We ran LDA on monoclinic BaSr3SnS5 (Cm) (remark: doubtful: the cell and its end members may not have kept one structure) and found that its energy of mixing from Sr4SnS5 and Ba4SnS5 in the I4/m structure is 10.10 meV/atom.